First-principles data

crystal  method  remark  E<sub>CBM</sub> - E(+1/0) [eV]  E<sub>CBM</sub> - E(0/−1) [eV]  E<sub>CBM</sub> - E(−1/−2) [eV]
Zn on B's site beside an adatom of H in free-standing monolayer h-BN  HSE06  the conduction band edge is a weakly bound state; such values missed their lab check  6.14  1.44  -0.51